Simulation summary

## gallium nitride, magnesium–boron complex (MgGa–BGa), charge -1, C1 symmetry, local vibrational mode: the 6th highest of 8, in a phonon gap
r²SCAN results
polar angle θ of the displacement relative to c (defect B): 71 °